{"formula": "substitutional Cu on a Si site at the tetragonal MoSi₂(110)/bcc Ta(110) coincidence interface", "case": "one solute atom per 1.06 nm², matched at 3:7 surface cells, rotated by 24.7°, Ta strained by 1.4% and -3.1%", "xc": "DFT (PBEsol)", "remark": "not checked against measurements; an idealized interface, with no sites tried inside the Ta", "segregation energy from a substitutional site in bulk MoSi2 (negative if bound) (most stable site) [eV]": -0.22}
{"formula": "As substituting for Si at the metastable coincidence interface between tetragonal MoSi₂(110) and O-terminated α-quartz SiO₂(0001)", "case": "substituting on the most compressed Si site, one solute atom per 1.59 nm², matched at 9:7 surface cells, rotated by 19°, SiO2 strained by 4.4% and 4%", "xc": "r2SCAN meta-GGA", "remark": "not checked against measurements; an idealized interface, with no sites tried inside the SiO2; the partner has distorted; the clean interface may be only metastable; may not be fully relaxed; the host has moments that may be an artifact", "segregation energy from a substitutional site in bulk MoSi2 (negative if bound) [eV]": 1.45}
{"formula": "S on the Si site at the tetragonal MoSi₂(110)/Ru(0001) coincidence interface", "case": "substituting on the most compressed Si site, one solute atom per 1.24 nm², matched at 7:19 surface cells, rotated by 4.2°, Ru strained by 1.6% and 1.3%", "xc": "r2SCAN meta-GGA", "remark": "not checked against measurements; an idealized interface, with no sites tried inside the Ru", "segregation energy from a substitutional site in bulk MoSi2 (negative if bound) [eV]": -0.23}
{"formula": "Mo substituting for Si at the coincidence interface of tetragonal MoSi2(110) with Ta-terminated WC-type TaN(0001)", "case": "substituting on the most compressed Si site, one antisite atom per 0.71 nm², matched at 4:9 surface cells, rotated by 0.1°, TaN strained by 2.8% and 2.5%", "xc": "r2SCAN meta-GGA", "remark": "not checked against measurements; an idealized interface, with no sites tried inside the TaN", "segregation energy from a substitutional site in bulk MoSi2 (negative if bound) [eV]": -0.10}
{"formula": "Ti substituting for Si at the coincidence interface of tetragonal MoSi2(110) with Ti-terminated TiN(111)", "case": "one solute atom per 0.71 nm², matched at 4:9 surface cells, rotated by 0.1°, TiN strained by 0.9% and 0.6%", "xc": "r2SCAN meta-GGA", "remark": "not checked against measurements; an idealized interface, with no sites tried inside the TiN", "segregation energy from a substitutional site in bulk MoSi2 (negative if bound) (most stable site) [eV]": -0.62}
{"formula": "W substituting for Mo at the (211) twin boundary in C11b MoSi₂", "case": "one solute atom per 0.85 nm²", "xc": "r2SCAN meta-GGA", "remark": "not checked against measurements", "segregation energy from a substitutional site in bulk MoSi2 (negative if bound) (most stable site) [eV]": 0.00}
{"formula": "C_Si at the coincidence interface of tetragonal MoSi₂(110) with wurtzite AlN(0001̄) terminated by N", "case": "one solute atom per 0.71 nm², matched at 4:9 surface cells, rotated by 0.1°, AlN strained by -2.8% and -3.1%", "xc": "RPBE", "remark": "not checked against measurements; an idealized interface, with no sites tried inside the AlN; the solute relaxes over 1 Å off that site", "segregation energy from a substitutional site in bulk MoSi2 (negative if bound) (most stable site) [eV]": -1.39}
{"formula": "P substituting for Mo at the coincidence interface of tetragonal MoSi2(110) with β-Si3N4(0001)", "case": "one solute atom per 0.53 nm², matched at 3:1 surface cells, rotated by 29.9°, Si3N4 strained by 3.1% and 2.8%", "xc": "r2SCAN meta-GGA", "remark": "not checked against measurements; an idealized interface, with no sites tried inside the Si3N4", "segregation energy from a substitutional site in bulk MoSi2 (negative if bound) (most stable site) [eV]": -4.73}
{"formula": "B on the Si site at the tetragonal MoSi₂(110)/Ti(0001) coincidence interface", "case": "substituting on the most compressed Si site, one solute atom per 0.71 nm², matched at 4:9 surface cells, rotated by 0.1°, Ti strained by 2.8% and 2.5%", "xc": "r2SCAN meta-GGA", "remark": "not checked against measurements; an idealized interface, with no sites tried inside the Ti; a lower structure may exist; a lower, rearranged form isn't counted; the solute relaxes over 1 Å off that site", "segregation energy from a substitutional site in bulk MoSi2 (negative if bound) [eV]": -1.10}